At the r2SCAN+U level, juangodoyite Na2Cu(CO3)2 (#14) shows an elastic shear modulus of 21 GPa and a modulus of elasticity of 56 GPa.